Calculated properties

UO2Cl, sheet by TASK (remark: doubtful: the gap is so narrow that the bands may be crossed or inverted) -> theoretical band gap 0.1 eV
tetragonal CaPb (110) (No. 123), 5.0 Å film by SOGGA -> theoretical band gap 0.0 eV
wolframite InTaO$_{4}$, H incorporated on the O sublattice (H$_{O}$) (next to 1 In and 2 Ta), 12.5% H by MS2 -> theoretical widest gap near the Fermi level 3.314 eV, theoretical gap between filled and empty levels 0.000 eV
tetragonal NbAu$_{4}$Ag (No. 123) by r2SCAN-L (remark: doubtful: it includes the strain energy of another functional's geometry) -> energy of formation -0.1 eV per atom
antiferrodistortive SrTiO$_{3}$ by GGA-PBEsol -> lattice constant a 5.487 Å, lattice constant c 7.809 Å [experiment: a = 5.51, c = 7.798 Å (tetragonal, below 105 K)]
tetragonal Ta$_{2}$Pt$_{9}$Ni (No. 123), neutral Ta on the Pt site (Ta$_{Pt}$) (site 1 of 4), 24-atom cell by GGA-PBEsol -> density of states within about 0.4 eV of the Fermi level 0.600 states/eV per atom, net spin moment of the cell 0.000 μB, largest spin moment on one atom 0.000 μB
orthorhombic HfVSn$_{2}$O$_{8}$ (No. 71) by HSE -> bulk modulus 226 GPa
tetragonal Hf$_{3}$Cu (110) (No. 123), 11.0 Å film by r2SCAN+rVV10 -> surface energy 2.1 J/m²
orthorhombic Sc$_{2}$Pd$_{2}$Ge$_{3}$ (No. 63) by r²SCAN -> lattice constant a 4.028 Å, lattice constant b 17.63 Å, lattice constant c 6.922 Å, density 7.036 g/cm³, mean distance to the nearest neighbour 2.580 Å, shortest distance between two atoms 2.404 Å
tetragonal RuZnSn$_{4}$ (No. 140), neutral Ru on the Zn site (Ru$_{Zn}$), 24-atom cell, from the pure elements by r²SCAN -> defect formation energy 0.4 eV
tetragonal Ti$_{3}$WAl$_{2}$ (No. 123), Re incorporated on the W sublattice (Re$_{W}$), 1 in 4 by optB88-vdW (remark: doubtful: it includes the strain energy of another functional's geometry) -> substitution energy -0.8 eV
tetragonal IrCu$_{2}$Al$_{9}$ (No. 123), neutral Al on the Cu site (Al$_{Cu}$), 48-atom cell by r2SCAN-L -> density of states within about 0.4 eV of the Fermi level 0.349 states/eV per atom
UCuGe (P-6m2), (11-20) surface, 4.1 Å film by GGA-PBEsol -> mean distance to the nearest neighbour 2.630 Å, distance between the film's outermost nuclei 2.405 Å, shortest distance between two atoms 2.541 Å
tetragonal Co$_{2}$CuAg$_{4}$Al (No. 99) by r²SCAN -> density of states within about 0.4 eV of the Fermi level 0.508 states/eV per atom, largest spin moment on one atom 2.090 μB
orthorhombic ordered InP$_{0.75}$As$_{0.25}$ (No. 25) by HSE -> theoretical widest gap near the Fermi level 1.069 eV, theoretical gap between filled and empty levels 1.069 eV
triclinic MoCuAl$_{10}$ (No. 2), neutral Al-site vacancy (V$_{Al}$) (next to 9 Al and 3 Cu), 36-atom cell by vdW-DF2 -> density of states within about 0.4 eV of the Fermi level 0.478 states/eV per atom